DFT results

[DFT (PBEsol)] GaB4P5 (R3m, No. 160): theoretical band gap = 0.00 eV
[N12] Cs3KRb2O6 (Imm2), +1.2% biaxial strain in the (001) plane: theoretical band gap = 1.97 eV
[WC] SrGeS3 (Pm-3m, No. 221): theoretical band gap = 0.00 eV
[HSE06+D3] C8O4Se2 (Pnnm, No. 58) (remark: doubtful: it relaxed to a cell whose proportions differ from the given one's by over 8%): theoretical band gap = 2.22 eV
[HSE06+D3(BJ)] GeH3BCl5NSi (P21/m, No. 11), 1 GPa: theoretical band gap = 6.07 eV
[hybrid DFT (HSE06)] GaFe2AgTe4 (Fmm2, No. 42) (remark: not the ground state; doubtful): theoretical band gap = 0.73 eV
[DFT (PBEsol)] NiSbO4 (I41md, No. 109), keeping the NiPO4 lattice: theoretical band gap = 0.00 eV
[evGW0@r2SCAN] Tl4Ca2SrO9 (R32, No. 155): theoretical band gap = 1.09 eV
[HSE06+D3(BJ)] ScSb3S3Te3 (Pm, No. 6): theoretical band gap = 0.71 eV
[hybrid DFT (HSE06)] ScSbTe (P4/nmm, No. 129): theoretical band gap = 0.00 eV
[hybrid DFT (HSE06)] In4SiS4 (Cc), -1% uniaxial strain along [010]: theoretical band gap = 0.87 eV
[DFT (PBEsol)] PtIrNi2Al4 (Amm2): theoretical band gap = 0.00 eV
[DSH] NaBaOH (P4/nmm): theoretical band gap = 4.24 eV
[HSEsol] Pt3V (Pmmn, No. 59): theoretical band gap = 0.00 eV
[hybrid DFT (HSE06)] Ni3Mg5O8 (R-3m, No. 166), ferromagnetic alignment: theoretical band gap = 4.93 eV
[PBEsol+DMFT] FeCo5Li2 (I4/mmm), -2.4% uniaxial strain along [100], other dimensions held: theoretical band gap = 0.00 eV
[TM] MnBeO2 (I-42d, No. 122), keeping the BeCdO2 lattice: theoretical band gap = 0.83 eV
[hybrid DFT (HSE06)] ramsdellite TiO2 (Pnma), -1.5% uniaxial strain along [010]: theoretical band gap = 4.20 eV; vs measured: unstrained TiO2 (phase not stated): band gap 3.0 eV (bulk)
[PBEsol+DMFT] NiMn4C2As (P-6m2, No. 187), -0.8% isotropic strain within the (11-20) plane: theoretical band gap = 0.00 eV
[hybrid DFT (HSE06)] ScNaSe2 (P3m1, No. 156), keeping the CuScSe2 lattice: theoretical band gap = 2.74 eV
[DFT (PBEsol)] Ga4B3As7 (R3m, No. 160), +2% isotropic strain within the (0001) plane (remark: doubtful: the gap is so narrow that the bands may be crossed or inverted): theoretical band gap = 0.08 eV
[HSEsol] Al2BN2Sb (P3m1, No. 156): theoretical band gap = 0.00 eV
[DFT (LDA)] CsCl-type AlRh, +0.75% isotropic strain within the (001) plane: theoretical band gap = 0.00 eV
[DFT (r2SCAN)] Pu2SOH2 (P-4m2, No. 115): theoretical band gap = 0.00 eV